Calculated properties

| Compound | Symmetry | System | Functional | Remark | Result |
|---|---|---|---|---|---|
| Ge2Si5C | Amm2 | - | GFN1-xTB (tight binding) | - | volume per atom 20 Å^3/atom |
| Ge1 Li2 Ra1 Se4 | #121 | - | B3PW91 | - | theoretical minimum direct band gap 2.831 eV |
| Al1 Nb1 | #11 | using the VAl cell parameters | DFT-HSE06 | - | density of states N(E) averaged over approximately EF ± 0.2 eV 0.376 states/eV per atom; mean Fermi velocity ⟨vF⟩ 5.710 10⁵ m/s |
| C1 Ge1 Si2 | #31 | - | PET-OMat-S (machine-learned potential) | - | volume per atom 15 Å^3/atom |
| Bi3 Ga3 In1 P1 | #38 | - | DFT-r2SCAN | - | lowest zone-centre optic mode frequency (negative when imaginary) 16.76 cm^-1 |
| C1 Ga4 N2 O1 | #121 | - | DFT-r2SCAN | - | density ρ 5.886 g/cc; mean distance to the closest neighbouring atom 1.954 Å; length of lattice vector a 4.528 Å; lattice parameter c 9.215 Å; Ga-site bond length averaged over the 4 nearest neighbours 1.973 Å |
| B1 Ga2 P3 | #36 | -0.75% [010] uniaxial strain | DFT-PBEsol | - | volume per atom 17 Å^3/atom |
| cotunnite-type PbBr₂ | #62 | 6 GPa | DFT-r2SCAN | - | Hill shear modulus 16.56 GPa; E_Hill 45.34 GPa; Voigt-Reuss-Hill Poisson ratio ν_VRH 0.369; aggregate compressional wave velocity VP 3.243 km/s; polycrystalline transverse sound velocity 1.478 km/s |
| BaZrP2 | R-3m | - | PET-OMat-S (machine-learned potential) | - | lowest zone-centre optic mode frequency (negative when imaginary) 93.82 cm^-1 |
| As2 Ga5 N6 Sb3 | #156 | - | MACE-MPA-0 (machine-learned potential) | - | volume per atom 17 Å^3/atom |
| Hf4N | Pm-3m | - | DFT-HSE06 | without LO-TO splitting | highest Γ-point phonon frequency 479 cm^-1 |
| HgPbSe2 | P-4m2 | - | PET-OMat-S (machine-learned potential) | - | volume per atom 36 Å^3/atom |
| fluorite-type CoSi₂ | - | sheared by +4.5% between the [110] and [001] axes | HSE03 | - | density of states N(E) averaged over approximately EF ± 0.2 eV 0.278 states/eV per atom; mean Fermi velocity ⟨vF⟩ 9.001 10⁵ m/s; energy relative to the unstrained structure 7.985 meV atom⁻¹; stress in shear 4.287 GPa |
| Cd1 Hg2 Mg1 S4 | #121 | using the MgCdHg₂Se₄ cell parameters | r2SCAN+SOC | - | theoretical electronic band gap 0.8 eV |
| AlB2N3 | Imm2 | at 20 GPa | DFT-PBEsol | - | volume per atom 7 Å^3/atom |
| O11 P4 Pd2 S1 | #3 | - | DFT-PBEsol | doubtful: the cell and its end members may not have kept one structure | enthalpy of mixing ΔH_mix from the Pmna end members PdP₂O₆ and PdP₂S₆ 49.17 meV atom⁻¹ |